DFT results

We ran r²SCAN+rVV10 on rock-salt CdTe in Fm-3m, No. 225 and found that its total magnetic moment per atom is 0.00 μ_B/atom.